When FeCoNi$_3$ in I4mm, tetragonal is calculated with HISS, the N(E) within ~0.2 eV of E$_F$ is 0.306 states/eV per atom, the spin polarisation in the vicinity of the Fermi level is -42.22 % and the maximum local spin moment is 3.223 μ_B. When FePd6Hg in P4/mmm is calculated with PET-OMat-S (machine-learned potential), the average volume per atom is 15.6 A^3/atom. We ran Tersoff (force field) on SiGe$_7$ in Amm2, orthorhombic and found that its average volume per atom is 23.8 A^3/atom. When Al substituting for Si in CeSi2 in I41/amd (1 in 20) is calculated with r²SCAN, the energy of substitution is 0.18 eV.